According to r²SCAN+rVV10, a substitutional rhenium impurity at the copper site (Re$_{Cu}$) in copper zinc tin sulphide (I$\bar{4}$2m) (on 1 of 8 sublattice sites) (remark: doubtful: the moment doesn't fit the electron count, so bands are partly filled on this k-mesh) has a total spin moment per cell of 0.757 Bohr magnetons and a maximum local spin moment of 0.278 Bohr magnetons. At the r2SCAN level, neutral antisite palladium on the germanium sublattice (Pd$_{Ge}$) (next to 2 Ge, 2 Pd and 4 Pt) in Pt$_7$PdGe$_3$Si$_5$ (Pm) (32-atom host supercell, chemical potentials taken from the elemental phases) shows a ΔE$_f$ of 0.09 eV.